When a B adatom on Cu(111) is calculated with transition-state theory on PBEsol with r2SCAN+rVV10's prefactor (remark: the same calculation in r2SCAN+rVV10 missed its lab check on barriers; only a scale, as the barrier is under 3 kT), the per-path rate constant for hopping in the lowest-barrier direction at 25 °C is 8.1e+11 s⁻¹, the per-path rate constant for hopping in the lowest-barrier direction at 100 °C is 1.3e+12 s⁻¹, the per-path rate constant for hopping in the lowest-barrier direction at 250 °C is 2.2e+12 s⁻¹ and the per-path rate constant for hopping in the lowest-barrier direction at 400 °C is 2.9e+12 s⁻¹.
We ran transition-state theory on r2SCAN+rVV10 with PBEsol's prefactor on a single Cu adatom on the Ru_0.75Mn_0.25 top layer of Ru(0001) (remark: not checked against measurements; the added element's arrangement is assumed) and found that its per-path rate constant for hopping in the lowest-barrier direction at 25 °C is 2.2e+06 s⁻¹, its per-path rate constant for hopping in the lowest-barrier direction at 100 °C is 3.5e+07 s⁻¹, its per-path rate constant for hopping in the lowest-barrier direction at 250 °C is 8.1e+08 s⁻¹ and its per-path rate constant for hopping in the lowest-barrier direction at 400 °C is 4.7e+09 s⁻¹.
We ran transition-state theory on r2SCAN+rVV10 on a single Mo adatom on the W_0.75Al_0.25 top layer of W(110) (remark: not checked against measurements; the added element's arrangement is assumed) and found that its per-path rate constant for hopping in the lowest-barrier direction at 25 °C is 1.4e-13 s⁻¹, its per-path rate constant for hopping in the lowest-barrier direction at 100 °C is 1.8e-08 s⁻¹, its per-path rate constant for hopping in the lowest-barrier direction at 250 °C is 0.012 s⁻¹ and its per-path rate constant for hopping in the lowest-barrier direction at 400 °C is 21 s⁻¹.